| Compound | System | Method | Remark | Passivation reaction energy (negative if exothermic) exchanging atoms with grey As and Ge (Fermi level at mid-gap of Ge) [eV] |
|---|---|---|---|---|
| As-substituted Ge dangling-bond site (two Ge and one O back-bonds) near the GeO2/Ge(001) interface | depth in Ge = 0.8 Å, relative to interface 1 | HISS | one site in one model; not checked against measurements | -0.53 |